According to r2SCAN, the Mo interstitial in monoclinic ZrO2 (space group P2_1/c) has a Bader charge of the Mo atom (defect charge -1) of 0.71 e.